Simulation summary

Calculations on Mg on In's site next to Zn on In's site in bixbyite In2O3 (Ia-3) (charge -1, spin 1/2, on the In site with 6 O at a mean 2.18 Å and the In site with 6 O at a mean 2.19 Å, about C1 symmetry, nucleus: O with 2 In at 2.17 to 2.26 Å and 1 Mg at 2.18 Å, with the most spin) with DD-PBE0 on HSE06 geometries (remark: this charge is never the stable one) yield an isotropic hyperfine interaction with the oxygen-17 nucleus of -45.9 MHz, an electron–nuclear dipolar coupling constant T for ¹⁷O (A∥ = A_iso + 2T) of -126 MHz, a ¹⁷O C_Q of -14.0 MHz and a Voronoi atomic spin population ρ of 0.854 electrons.
With hybrid DFT (HSE06), we obtain for gold at the gallium position (AuGa) in InGaZnO4 (P2/m) (Ga and Zn ordered in rows, charge -1, spin 1/2, about Cs symmetry, nucleus: O with 1 Au at 2.07 Å and 3 In at 2.17 to 2.21 Å, 2.07 Å from the atom with the most spin) an isotropic hyperfine interaction with the oxygen-17 nucleus of -41.4 MHz, an electron–nuclear dipolar coupling constant T for ¹⁷O (A∥ = A_iso + 2T) of -12.7 MHz, a ¹⁷O C_Q of -3.23 MHz, a quadrupole asymmetry parameter of 0.03, a Voronoi atomic spin population ρ of 0.078 electrons and an atomic s spin population ρ_s (PAW sphere) of 0.005 electrons.
With hybrid DFT (HSE06), we obtain for a lithium–boron defect pair (LiMg–BMg) in MgO (charge +1, spin 1/2, about Cs symmetry, nucleus: O with 6 Mg at 2.09 to 2.13 Å, 2.94 Å from the atom with the most spin, mean of 2 alike) (remark: HSE06, which gave the structure, may spread the hole too far) an isotropic hyperfine interaction with the oxygen-17 nucleus of -1.86 MHz, an electron–nuclear dipolar coupling constant T for ¹⁷O (A∥ = A_iso + 2T) of -5.21 MHz, a ¹⁷O C_Q of -0.72 MHz, a quadrupole asymmetry parameter of 0.63, a Voronoi atomic spin population ρ of 0.029 electrons and an atomic s spin population ρ_s (PAW sphere) of 0.001 electrons.
With DD-PBE0 on HSE06 geometries, we obtain for beryllium at the hafnium position (BeHf) in monoclinic HfO2 (charge -1, spin 1/2, about C1 symmetry, nucleus: O with 3 Hf at 2.09 to 2.18 Å and 1 O at 2.19 Å, 2.19 Å from the atom with the most spin) (remark: this charge is never the stable one) an isotropic hyperfine interaction with the oxygen-17 nucleus of -53.8 MHz, an electron–nuclear dipolar coupling constant T for ¹⁷O (A∥ = A_iso + 2T) of -50.5 MHz, a ¹⁷O C_Q of -5.57 MHz and a Voronoi atomic spin population ρ of 0.311 electrons.
Calculations on Al on Zr's site next to Ti on Hf's site in HfZrO4 (Pc) (polar orthorhombic phase, Hf and Zr in alternate (001) planes, charge -2, spin 1/2, about C1 symmetry, nucleus: O with 1 Ti at 2.03 Å, 1 Zr at 2.06 Å and 1 Hf at 2.11 Å, 2.03 Å from the atom with the most spin) with DD-PBE0 on HSE06 geometries yield an isotropic hyperfine interaction with the oxygen-17 nucleus of 4.22 MHz, an electron–nuclear dipolar coupling constant T for ¹⁷O (A∥ = A_iso + 2T) of -1.72 MHz, a ¹⁷O C_Q of 1.76 MHz and a Voronoi atomic spin population ρ of 0.011 electrons.
With r²SCAN on HSE06 geometries, we obtain for rhenium at the aluminum position (ReAl) in sapphire (Al2O3) (charge -1, spin 1/2, about C1 symmetry, nucleus: O with 3 Al at 1.81 to 2.01 Å and 1 Re at 2.08 Å, 2.08 Å from the atom with the most spin) (remark: in a test radical the isotropic part was over 25% off the all-electron value) an isotropic hyperfine interaction with the oxygen-17 nucleus of -11.2 MHz and an electron–nuclear dipolar coupling constant T for ¹⁷O (A∥ = A_iso + 2T) of -5.93 MHz.
Calculations on a sodium–magnesium defect pair (Na_{i}–Mg_{Si}) in alpha-quartz SiO2 (charge 0, spin 1/2, about C1 symmetry, nucleus: O with 2 Si at 1.62 Å, 4.82 Å from the atom with the most spin) with hybrid DFT (HSE06) yield an isotropic hyperfine interaction with the oxygen-17 nucleus of -8.20 MHz, an electron–nuclear dipolar coupling constant T for ¹⁷O (A∥ = A_iso + 2T) of -2.31 MHz, a ¹⁷O C_Q of -5.31 MHz, a quadrupole asymmetry parameter of 0.26, a Voronoi atomic spin population ρ of 0.012 electrons and an atomic s spin population ρ_s (PAW sphere) of 0.001 electrons.
Calculations on an yttrium–hafnium defect pair (YZr–HfZr) in baddeleyite (ZrO2) (charge +1, spin 1, about C1 symmetry, nucleus: O with 3 Zr at 2.07 to 2.17 Å, 2.67 Å from the atom with the most spin) with DD-PBE0 on HSE06 geometries yield an isotropic hyperfine interaction with the oxygen-17 nucleus of -4.72 MHz, an electron–nuclear dipolar coupling constant T for ¹⁷O (A∥ = A_iso + 2T) of -5.64 MHz, a ¹⁷O C_Q of 0.91 MHz and a Voronoi atomic spin population ρ of 0.066 electrons.